According to DFT (LDA), GeSb₂S₂Te₂ (R3m, rhombohedral) ((0001)-plane biaxial strain: +1%) has a hole mass (harmonic mean over directions) of 0.300 m_e, an energy relative to the unstrained cell of 1.453 meV/atom and a mean in-plane stress, positive in tension of 0.939 GPa.
At the DFT-r2SCAN level, Al₃PAs₂ (Imm2, orthorhombic) shows a hole mass (harmonic mean over directions) of 0.301 m_e, a shear modulus (Hill average) of 47.14 GPa, a Young's modulus (Hill average) of 118.3 GPa, a Poisson's ratio (Hill average) of 0.255 and a Vickers hardness (empirical estimate) of 7.118 GPa.
At the PW91 level, PbAl₂HfO₆ (Imm2, orthorhombic) shows a hole mass (harmonic mean over directions) of 1.302 m_e.
At the r2SCAN+rVV10 level, Tl4TiSnF12 (P-3m1) shows a hole mass (harmonic mean over directions) of 1.679 m_e.
According to mBJ, BeZn₂S₂Se (P3m1, trigonal) has a hole mass (harmonic mean over directions) of 0.521 m_e.
According to DFT-r2SCAN, ordered Mg₀.₄Zn₀.₆O (Cm, monoclinic) ((001)-plane biaxial strain: -0.5%) (remark: doubtful) has a hole mass (harmonic mean over directions) of 0.844 m_e.
According to DFT-PBE, Pb₄CdSeTe₄ (R3m, rhombohedral) has a hole mass (harmonic mean over directions) of 0.335 m_e.
At the DFT-PBEsol level, nickel titanate (NiTiO₃) (R3c, rhombohedral) (remark: doubtful) shows a hole mass (harmonic mean over directions) of 3.783 m_e.
According to DFT-PBE, hafnium germanate (HfGeO₄) (Pnc2, orthorhombic) (remark: doubtful) has a hole mass (harmonic mean over directions) of 1.664 m_e.
According to revTPSS, PbCa₃O₄ (C2/m, monoclinic) has a hole mass (harmonic mean over directions) of 4.410 m_e.
According to DFT (LDA), SrAl₂HfO₆ (P3̄m1, trigonal) has a hole mass (harmonic mean over directions) of 1.430 m_e.
According to DFT-PBEsol, Y₃Si₆N₁₁ (P4bm, tetragonal) ((001)-plane biaxial strain: +1.5%) has a hole mass (harmonic mean over directions) of 1.710 m_e, an energy relative to the unstrained cell of 5.817 meV/atom and a mean in-plane stress, positive in tension of 5.309 GPa.